Calculated properties

Ra3CoO5 [P63mc]; r2SCAN+U; enthalpy of formation: -2.18 eV per atom
HfCl$_2$ [No. 62]; PBE; average volume per atom: 25.8 Å³/atom
BaMgSi [No. 129]; PBE; total magnetic moment per atom: 0.00 Bohr magnetons per atom
TiCuAl [No. 63], spin-paired calculation; r2SCAN; enthalpy of formation: -0.35 eV per atom
BaZn2Sb2 [Pnma]; HSE06; computed band gap: 0.22 eV
CrFe$_2$AlGe$_2$ [No. 65], double counting: fixed, kelvin: 600; PBEsol+DMFT at 600 K with a fixed double counting, paramagnetic; band gap of the paramagnetic state from DMFT: 0.0 eV; mass enhancement m*/m from DFT+DMFT: 3.2; linear specific-heat coefficient γ (DMFT, per f.u.): 86.1 mJ/(mol K²); local magnetic moment at long times in dynamical mean-field theory: 1.7 Bohr magnetons; instantaneous on-site magnetic moment m$_{inst}$ (DMFT): 2.55 Bohr magnetons
LiMn$_3$O$_6$ [No. 10]; r2SCAN+U; enthalpy of formation: -1.94 eV per atom
Rb$_2$AgFeCl$_6$ [No. 160]; r2SCAN+U+rVV10 (remark: the magnetic order is undecided); total magnetic moment per atom: 0.10 Bohr magnetons per atom
NaCrTi3O8 [Cm]; r2SCAN+U; enthalpy of formation: -2.99 eV per atom
LuCu$_3$BeS$_4$ [No. 9]; r2SCAN; mass density: 5.41 g/cm3; energy above the convex hull of competing phases: 88 meV per atom; cohesive energy E$_c$: 4.46 eV per atom
LaPtAu [No. 46]; r2SCAN+rVV10; average volume per atom: 22.5 Å³/atom
CrBr$_2$ [No. 12]; r2SCAN+rVV10; total magnetic moment per atom: 0.00 Bohr magnetons per atom
Sc$_3$Ti [No. 194]; PBE; enthalpy of formation: 0.07 eV per atom
Ta$_9$Te$_4$ [No. 166]; r2SCAN+rVV10; average volume per atom: 23.2 Å³/atom
RbBa$_2$Ta$_3$O$_{10}$ [No. 107]; r2SCAN; total magnetic moment per atom: 0.00 Bohr magnetons per atom
Au2CrO4 [I41/a]; PBE; enthalpy of formation: -0.90 eV per atom
Rb$_2$HfTe$_3$ [No. 36]; PBE; enthalpy of formation: -0.99 eV per atom
Cd$_3$TeO$_6$ [No. 146]; r2SCAN; mass density: 7.21 g/cm3; energy above the convex hull of competing phases: 12 meV per atom; cohesive energy E$_c$: 3.55 eV per atom
CsZr$_2$Se$_6$ [No. 71]; r2SCAN; total magnetic moment per atom: 0.00 Bohr magnetons per atom
RbBeAuS$_2$ [No. 69]; HSEsol; enthalpy of formation: -0.93 eV per atom
WRe$_2$C [No. 156]; r2SCAN; bulk modulus K: 383 GPa
ZrTiSe2 [P21/m]; r2SCAN; total magnetic moment per atom: 0.00 Bohr magnetons per atom
Ba$_2$VMoO$_6$ [No. 225]; r2SCAN; enthalpy of formation: -2.84 eV per atom
MnInGaO$_4$ [No. 160]; r2SCAN+U+rVV10; average volume per atom: 12.0 Å³/atom